DFT results

We ran PBEsol on monoclinic Hf2Cr (C2/m) and found that its ΘD (elastic) is 278.4 K.

When InGaB2As4 (Cm) is calculated with PET-MAD-S 1.6 (machine-learned potential), the ΘD (elastic) is 399.4 K.

We ran HSEsol on cubic NiIn4 (Im-3m) (remark: doubtful) and found that its ΘD (elastic) is 201.8 K.

We ran r2SCAN on Sc3Te2Se2 (C2/m) and found that its ΘD (elastic) is 297.3 K.

When orthorhombic Mg3MnO4 (Cmmm) is calculated with r2SCAN, the ΘD (elastic) is 800.7 K.

We ran PBEsol on HfZr2N3 (P21/m) and found that its ΘD (elastic) is 602.0 K.

When cubic CrCd3 (Pm-3m) is calculated with WC (remark: not the ground state), the ΘD (elastic) is 218.1 K.

We ran r2SCAN on CaRuIn (Pnma) and found that its ΘD (elastic) is 232.3 K.

We ran PBEsol on monoclinic Na6H4ClF (C2/m) and found that its ΘD (elastic) is 415.2 K.

We ran PBEsol on monoclinic Cu4AgAl (C2/m) and found that its ΘD (elastic) is 318.2 K.

We ran r2SCAN on monoclinic Cs2Se5 (C2/m) and found that its ΘD (elastic) is 137.7 K.

We ran HSE06 on Sb4N6O (Pnnm) and found that its ΘD (elastic) is 294.4 K.

We ran PET-OMAD-S (machine-learned potential) on orthorhombic YZnGa (Imm2) and found that its ΘD (elastic) is 361.8 K.

We ran PBEsol on tetragonal ZrZn2Sb (I-4m2) and found that its ΘD (elastic) is 364.9 K.

When monoclinic LuS2 (C2/m) is calculated with PBEsol, the ΘD (elastic) is 285.6 K.

When monoclinic Rh8AgAu (P2/m) is calculated with PBEsol, the ΘD (elastic) is 408.1 K.

We ran MACE-MPA-0 (machine-learned potential) on monoclinic Na2AlFeO4 (P2/m) and found that its ΘD (elastic) is 662.6 K.

When hexagonal RbKNaP (P6_3mc) is calculated with LDA, the ΘD (elastic) is 231.0 K.

When monoclinic In8AsP3Sb4 (C2) is calculated with PET-OMAD-S (machine-learned potential), the ΘD (elastic) is 220.8 K.

We ran PBEsol on CsCaBi (P4/nmm) (at 3 GPa) and found that its ΘD (elastic) is 114.3 K.

We ran PBEsol on tetragonal ordered Mg0.5Cd0.5S (P-4m2) and found that its ΘD (elastic) is 261.4 K.

When rhombohedral Cd2HgZn2Te5 (R3m) (ordering with R3m symmetry, 30% of pairs unlike) is calculated with PET-OMat-S (machine-learned potential), the ΘD (elastic) is 167.2 K.

When triclinic ordered Mo0.5W0.5Cr5 (P-1) is calculated with PBEsol, the ΘD (elastic) is 530.5 K.

When In3AlO6 (Cmc21) is calculated with PBEsol, the ΘD (elastic) is 441.5 K.

We ran r2SCAN on tetragonal Cs2Rb2Mg4Sb3As (I4mm) and found that its ΘD (elastic) is 182.6 K.

We ran HSE06 on hexagonal KIrS2 (P6_3/mmc) and found that its ΘD (elastic) is 320.9 K.

When orthorhombic NbGa (Pnma) is calculated with HISS, the ΘD (elastic) is 464.6 K.

We ran PBEsol on Li2HgGeS2Se2 (Fmm2) and found that its ΘD (elastic) is 213.1 K.

When tetragonal GaCu2Ag (P4/mmm) (at the lattice parameters of AuCu2Ag) is calculated with r2SCAN, the ΘD (elastic) is 230.8 K.

We ran r2SCAN on Pd2In3Bi (Fmm2) and found that its ΘD (elastic) is 216.8 K.

We ran optB88-vdW on tetragonal SrAg2S2 (I4/mmm) and found that its ΘD (elastic) is 215.1 K.

We ran HSE06 on hexagonal SrAuBi (P-6m2) and found that its ΘD (elastic) is 160.1 K.